First-principles data

[G₀W₀@r2SCAN (with r2SCAN's spin-orbit coupling added)] KSrIrH6 (No. 216): theoretical direct bandgap Eg,dir (G0W0 with SOC) = 5.09 eV, theoretical G₀W₀+SOC gap difference Eg(direct) − Eg(fundamental) = 0.06 eV
[G₀W₀@r2SCAN (with r2SCAN's spin-orbit coupling added)] KCaIrH6 (No. 216): theoretical direct bandgap Eg,dir (G0W0 with SOC) = 5.14 eV, theoretical G₀W₀+SOC gap difference Eg(direct) − Eg(fundamental) = 0.06 eV
[G₀W₀@r2SCAN (with r2SCAN's spin-orbit coupling added)] BaTa2O6 (No. 123): theoretical direct bandgap Eg,dir (G0W0 with SOC) = 4.23 eV, theoretical G₀W₀+SOC gap difference Eg(direct) − Eg(fundamental) = 0.35 eV
[G₀W₀@r2SCAN (with r2SCAN's spin-orbit coupling added)] Ba2PdH6 (No. 12): theoretical direct bandgap Eg,dir (G0W0 with SOC) = 3.86 eV, theoretical G₀W₀+SOC gap difference Eg(direct) − Eg(fundamental) = 0.33 eV
[G₀W₀@r2SCAN (with r2SCAN's spin-orbit coupling added)] Cs2BiH (No. 63): theoretical direct bandgap Eg,dir (G0W0 with SOC) = 1.86 eV, theoretical G₀W₀+SOC gap difference Eg(direct) − Eg(fundamental) = 0.28 eV
[G₀W₀@r2SCAN (with r2SCAN's spin-orbit coupling added)] PbSnS2 (No. 26): theoretical direct bandgap Eg,dir (G0W0 with SOC) = 1.34 eV, theoretical G₀W₀+SOC gap difference Eg(direct) − Eg(fundamental) = 0.35 eV
[G₀W₀@r2SCAN (with r2SCAN's spin-orbit coupling added)] SrGa2SbH2 (Cm): theoretical direct bandgap Eg,dir (G0W0 with SOC) = 1.31 eV, theoretical G₀W₀+SOC gap difference Eg(direct) − Eg(fundamental) = 0.00 eV
[G₀W₀@r2SCAN (with r2SCAN's spin-orbit coupling added)] ZrOTe (No. 129): theoretical direct bandgap Eg,dir (G0W0 with SOC) = 1.61 eV, theoretical G₀W₀+SOC gap difference Eg(direct) − Eg(fundamental) = 0.24 eV
[G₀W₀@r2SCAN (with r2SCAN's spin-orbit coupling added)] Tl2Cr2O7 (No. 15): theoretical direct bandgap Eg,dir (G0W0 with SOC) = 3.65 eV, theoretical G₀W₀+SOC gap difference Eg(direct) − Eg(fundamental) = 0.01 eV
[G₀W₀@r2SCAN (with r2SCAN's spin-orbit coupling added)] CaI2 (No. 164): theoretical direct bandgap Eg,dir (G0W0 with SOC) = 6.46 eV, theoretical G₀W₀+SOC gap difference Eg(direct) − Eg(fundamental) = 0.68 eV
[G₀W₀@r2SCAN (with r2SCAN's spin-orbit coupling added)] GaAsP2O8 (No. 5): theoretical direct bandgap Eg,dir (G0W0 with SOC) = 7.62 eV, theoretical G₀W₀+SOC gap difference Eg(direct) − Eg(fundamental) = 0.41 eV
[G₀W₀@r2SCAN (with r2SCAN's spin-orbit coupling added)] beta-PbO (No. 57): theoretical direct bandgap Eg,dir (G0W0 with SOC) = 3.28 eV, theoretical G₀W₀+SOC gap difference Eg(direct) − Eg(fundamental) = 0.25 eV